DFT results

Crystal  Space group  Case  Theory  Remark  Result
BaSn(AsO4)2  C2/m, monoclinic  -  r²SCAN  -  mean atomic volume 15 A^3/atom
SrAg2GeSe2S2  C2, monoclinic  -  r²SCAN  signs depend on the cell's orientation  piezoelectric strain constant d34 14.4 pC/N; piezoelectric strain constant d36 -0.6 pC/N
Ba2Ca2Sb2O  I4/mmm  at 300 K  r2SCAN+rVV10  -  median group velocity of heat-carrying phonons along the direction of highest thermal conductivity 1.8 km/s; median phonon scattering time for heat-carrying modes in the direction of best heat conduction 12 ps
manganese ditelluride  Pnnm, orthorhombic  -  r²SCAN  -  D(EF) with spin-orbit interaction 0.14 per eV per atom
Rb2C2O4  Pbam  holes  r2SCAN + SOC  The holes are so heavy that they may hop rather than move in bands, which the calculation assumes  largest ratio of power factor to scattering time at 300 K 11 ×10¹⁰ W/(m K² s); largest ratio of power factor to scattering time at 600 K 11 ×10¹⁰ W/(m K² s); largest ratio of power factor to scattering time at 900 K 9.2 ×10¹⁰ W/(m K² s)
manganese carbonate  P2/c, monoclinic  -  r2SCAN+U  -  C–O nearest-neighbor distance 1.28 Å; Mn–O nearest-neighbor distance 2.16 Å
Al2SbP  P-4m2, tetragonal  electron transport  r2SCAN + SOC  The undoped crystal's own electrons and holes change the coefficient by 10 μV/K or more up to 10¹⁸ per cm³ at 900 K, and the second set's often at heavier doping and lower temperature too. Those values hang on the gap, and on giving electrons and holes the same relaxation time. r2SCAN usually makes a gap too narrow. HSE06 gives these bands a gap of 1.05 eV  900 K Seebeck coefficient when doped to 1e+18 carriers per cubic centimeter -465 uV/K; 900 K Seebeck coefficient when doped to 1e+19 carriers per cubic centimeter -346 uV/K; 900 K Seebeck coefficient when doped to 1e+20 carriers per cubic centimeter -169 uV/K
SrIr2As2  I4/mmm  -  r²SCAN  -  D(EF) with spin-orbit interaction 0.43 per eV per atom
NaBa4CuO4(CO3)2  I-42m  -  r2SCAN + SOC  -  S (undoped, τ ∝ 1/DOS, 900 K) -487 uV/K
germanium monoxide  Pca2_1, orthorhombic  hole-type charge carriers  HSE06 + SOC  -  largest ratio of power factor to scattering time at 300 K 5.1 ×10¹⁰ W/(m K² s); largest ratio of power factor to scattering time at 600 K 13 ×10¹⁰ W/(m K² s); largest ratio of power factor to scattering time at 900 K 23 ×10¹⁰ W/(m K² s)
monocalcium aluminate-II  -  electron transport  HSE06 + SOC  -  300 K Seebeck coefficient when doped to 1e+18 carriers per cubic centimeter -383 uV/K; 300 K Seebeck coefficient when doped to 1e+19 carriers per cubic centimeter -194 uV/K; 300 K Seebeck coefficient when doped to 1e+20 carriers per cubic centimeter -59 uV/K
nickel metasilicate  C2/c, monoclinic  at T = 300 K  r2SCAN+U  -  lattice thermal conductivity along the a axis 4.8 W/mK; b-axis lattice thermal conductivity 3.7 W/mK; phonon thermal conductivity parallel to c 8.5 W/mK
Ca2Pd(PO4)2  C2/m, monoclinic  electron transport  r2SCAN + SOC  -  largest ratio of power factor to scattering time at 300 K 22 ×10¹⁰ W/(m K² s); largest ratio of power factor to scattering time at 600 K 30 ×10¹⁰ W/(m K² s); largest ratio of power factor to scattering time at 900 K 34 ×10¹⁰ W/(m K² s)
BaMnSe2  P2_1/c, monoclinic  -  r2SCAN+rVV10  -  average on-site IFC (Ba) 69 N/m; average on-site IFC (Mn) 97 N/m; average on-site IFC (Se) 89 N/m
TiVO4  I4_1md, tetragonal  -  r2SCAN+U  has imaginary modes  lowest phonon frequency ω_min (imaginary shown as negative) -80 cm^-1; largest phonon frequency in the Brillouin zone 827 cm^-1
MgPd2PtO6  Cmmm, orthorhombic  -  r²SCAN  may be too low, without LO-TO splitting  largest phonon frequency in the Brillouin zone 767 cm^-1
CaBiGaB2O7  Cmm2, orthorhombic  -  r²SCAN  signs depend on the cell's orientation  electronic term of the EO tensor element r51 -0.48 pm/V; electronic term of the EO tensor element r13 -0.47 pm/V; electronic term of the EO tensor element r42 0.10 pm/V; electronic term of the EO tensor element r23 0.10 pm/V; electronic term of the EO tensor element r33 0.13 pm/V
AgZnGaF6  P-31c  -  r²SCAN  -  rms thermal displacement of F atoms parallel to c at 298 K 0.153 Å; root mean square atomic displacement (F, ⊥ c, 298 K) 0.133 Å
CsBeCrSe3  Cmcm, orthorhombic  at T = 300 K  r2SCAN+rVV10  -  3rd-order/2nd-order force ratio in percent for thermal displacements with classical statistics 20; four-phonon percentage of the total scattering rate of heat-carrying phonons 11; coherence contribution to lattice thermal conductivity in percent 2
CsK2Sb  Fm-3m  at 300 K  r2SCAN+rVV10  -  median mean free path of heat carriers 7.3 nm; median phonon group velocity (heat-carrying modes) 1.3 km/s; median phonon lifetime (heat-carrying modes) 4.1 ps
copper cadmium germanium selenide  Pc, monoclinic  electron transport  HSE06 + SOC  -  300 K Seebeck coefficient when doped to 1e+18 carriers per cubic centimeter -212 uV/K; 300 K Seebeck coefficient when doped to 1e+19 carriers per cubic centimeter -72 uV/K; 300 K Seebeck coefficient when doped to 1e+20 carriers per cubic centimeter -31 uV/K
Ba3(BO3)(PO4)  P6_3mc, hexagonal  -  r²SCAN  -  largest longitudinal component of the piezoelectric stress tensor in any direction 0.43 C/m²; largest longitudinal piezoelectric charge coefficient 2.8 pC/N; maximum shear piezoelectric coefficient d 1.5 pC/N; unsigned hydrostatic piezo coefficient dh 4.5 pC/N; highest longitudinal piezoelectric coefficient g 32.1 mV m/N; square of the maximum thickness-mode electromechanical coupling factor 1.6 %
Ge2O3  R-3, rhombohedral  -  r2SCAN+rVV10  -  average on-site IFC (Ge) 321 N/m; average on-site IFC (O) 246 N/m
Cu2Cr3TaS8  R-3m, rhombohedral  -  r²SCAN  has imaginary modes  lowest phonon frequency ω_min (imaginary shown as negative) -40 cm^-1
9R-barium manganite  -  at T = 600 K  r2SCAN+U  -  50% thermal conductivity accumulation frequency 61 cm^-1; 90% thermal conductivity accumulation frequency 353 cm^-1
BiCoTeO6  P-31c  at 300 K  r2SCAN+U  -  median mean free path of heat carriers 26 nm; median phonon group velocity (heat-carrying modes) 2.4 km/s; median phonon lifetime (heat-carrying modes) 13 ps
PtTi3S8  R-3m, rhombohedral  electron transport  HSE06 + SOC  -  600 K Seebeck coefficient when doped to 1e+18 carriers per cubic centimeter -627 uV/K; 600 K Seebeck coefficient when doped to 1e+19 carriers per cubic centimeter -438 uV/K; 600 K Seebeck coefficient when doped to 1e+20 carriers per cubic centimeter -258 uV/K; 600 K Seebeck coefficient when doped to 1e+21 carriers per cubic centimeter -139 uV/K
BaSrAg2S2F2  P4mm  -  r²SCAN  signs depend on the cell's orientation  electronic term of the EO tensor element r33 0.04 pm/V; electronic term of the EO tensor element r13 0.27 pm/V; electronic term of the EO tensor element r51 0.33 pm/V
Sc4InS2  Cmcm, orthorhombic  -  r²SCAN  -  r.m.s. band velocity at the Fermi level 0.30 ×10⁶ m/s; Allen–Dynes logarithmically averaged phonon energy 17 meV; root-mean-square phonon energy ħω_2 weighted by electron–phonon coupling 22 meV; Eliashberg function moment 2∫ω α²F(ω) dω 180 meV²; λ-weighted median phonon energy 19 meV; high-energy cut-off of the phonon spectrum 46 meV
ZnInGaSe4  I-4, tetragonal  -  r2SCAN+rVV10  -  mean atomic volume 25 A^3/atom
SrTi(BO3)2  R-3  at 300 K  r²SCAN  -  phonon thermal conductivity 5.5 W/mK; kL (no isotope scattering) 5.5 W/mK; lattice thermal conductivity at a crystallite size of 100 nm 4.1 W/mK; lattice thermal diffusivity αL 2.3 mm²/s; constant-volume volumetric heat capacity ρc_v 2.36 MJ/(m³ K); heat-capacity-weighted anharmonic linewidth-to-frequency ratio in percent 2.3
Sr2VS4  Pnn2, orthorhombic  at T = 300 K  r2SCAN+rVV10  -  lattice thermal conductivity along the a axis 0.72 W/mK; b-axis lattice thermal conductivity 0.69 W/mK; phonon thermal conductivity parallel to c 0.64 W/mK